Simulation summary

With TASK, we obtain for an S vacancy with added F near the interface of amorphous HfO2 on monolayer WS2 (1.5 Å into the monolayer WS2 from interface 1) (remark: one site in one model; the same calculation in HSE06 missed its lab check) an Et − EV (+1/0, ML WS2) of 1.26 eV.